Simulation summary

DFT (LDA) gives ordered InP0.5As0.25Sb0.25 [P3m1, no. 156] (under 4 GPa) (remark: without LO-TO splitting) a maximum zone-center phonon frequency (no LO-TO splitting) of 344 cm-1.

r²SCAN+rVV10 predicts that La2NiGa [P4/mmm, no. 123] has a formation energy from the elements of -0.37 eV/atom.